Crystal & Symmetry & Method & Remark & Total magnetic moment per atom [μB per atom] \\
\hline
K2InCr2HfS8 & C2/m, monoclinic & r2SCAN & the magnetic order is undecided & 0.36 \\
X2-Dy2SiO5 & - & r2SCAN & 4f moments left out & 0.00 \\
Na3AuO2 & Ibam, orthorhombic & r2SCAN & - & 0.00 \\
Na3AlTe3 & Cmce, orthorhombic & r2SCAN+rVV10 & - & 0.00 \\
NiIn3 & Pnma & r2SCAN & - & 0.00 \\
ordered Hf0.2Ti0.8N & I4/m, tetragonal & r2SCAN & - & 0.00 \\
NbRh4Be3 & P4/mmm, tetragonal & r2SCAN & - & 0.00 \\
Sm4(HO2)(SeO4)4(OH)3·4H2O & P1, triclinic & r2SCAN+rVV10 & 4f moments left out & 0.00 \\
Ir4Si3As2Te3 & P1 & r2SCAN+rVV10 & - & 0.00 \\
Ti4VN5 & C2/m, monoclinic & r2SCAN & - & 0.00 \\
Cs3CoFeWN4 & P1, triclinic & r2SCAN & - & 0.00 \\
RbSc2Ti3N6 & P21/m & r2SCAN & - & 0.00 \\
zinc tin phosphide & C2, monoclinic & r2SCAN & - & 0.00 \\
In16Ga15Si2P31 & Pm, monoclinic & r2SCANh & - & 0.00 \\
Li4ZnWO6 & C2/m, monoclinic & HSE06 & - & 0.00 \\
ScIn22MoSe30S6 & Cm, monoclinic & r2SCAN+rVV10 & - & 0.00 \\